{"compound": "HgMnCl6", "space_group": "C2/m, #12", "method": "SCAN+rVV10", "net spin moment [Bohr magnetons per atom]": 0.4}